1. amorphous In-Ga mixed oxide with a molar In-to-Ga ratio of 2:1, O atom (bonded to 2 In and 1 Ga; 3.16 Å from the defect) at interstitial H (charge -1; as a hydroxyl; nearest metals Ga at 2.4 Å, In at 2.7 Å, In at 2.8 Å, Ga at 2.8 Å and In at 3.0 Å): LAK on r2SCAN geometries (remark: such values missed their lab check; a learned potential made the glass; it may ionize in a larger cell; metals trap two of the electrons, and in HSE06 such forms are almost never as stable as charge +1) ¹⁷O C_Q 3.20 MHz